MACE-MPA-0 (machine-learned potential) predicts that monoclinic Y$_{2}$PdSn$_{3}$ (space group Cm) has a VRH shear modulus G of 25.99 GPa, an isotropic Young's modulus in the Voigt–Reuss–Hill (VRH) scheme of 69.03 GPa, an isotropic Poisson ratio (VRH) of 0.328, an isotropic aggregate V$_{P}$ of 3.758 km/s, an aggregate shear-wave velocity V$_{S}$ of 1.901 km/s and a Debye temperature from elastic constants of 218.0 K.
rSCAN predicts that monoclinic BaSrBi$_{2}$O$_{2}$Se$_{3}$ (space group Cm) (remark: doubtful) has a m$_{h}$* (harmonic average over directions) of 0.585 m_0.
DFT (r2SCAN) gives orthorhombic Sc$_{3}$As$_{2}$S (space group Immm) (-3% biaxial strain in the (100) plane) a lattice parameter a of 3.883 Å, a unit cell dimension b of 5.232 Å, a cell parameter along the c axis of 11.09 Å, a crystal density of 4.668 g/cm³, a mean nearest-neighbour (NN) spacing of 2.616 Å and a minimum first-shell coordination distance d$_{min}$ of Sc of 2.616 Å.
PET-OMAD-S (machine-learned potential) gives tetragonal HfIrCu$_{2}$ (space group P4/mmm) a lowest Γ-point phonon frequency excluding acoustic modes (imaginary reported as negative) of 114.1 cm^-1.